First-principles data

Ti₆Ga₄N in C222₁; DFT-r2SCAN; maximum atomic magnetic moment μ_max: 0.76 μB; spontaneous magnetization: 0.00 T; Fermi-level spin polarization magnitude: 0.00 %; lowest energy among non-FM spin configurations, referenced to FM: -32 meV per magnetic atom